DFT results

According to r2SCAN ΔSCF on r2SCAN+rVV10 geometries, a surface Zn atom (bonded to 2 F and O, and to Cl of the adsorbate; 0.1 Å below the adsorbate-free surface's top heavy atom; one of 2 alike) beside reacted SiHCl3 (split into Cl2HSi (on O) and Cl (on Zn)) on fluorinated wurtzite ZnO(10-10), with 11.9 F per nm² (coverage 0.75 per nm²) (remark: its lab check passed, but had no case like this; the surface is metastable, as it has a lower form; its calibration, in a metal, may not carry over; other products may be lower) has an EB(Zn 2p3/2) (adsorbate-free surface E_vac = 0, calibrated to one experimental line) of 1028.74 eV.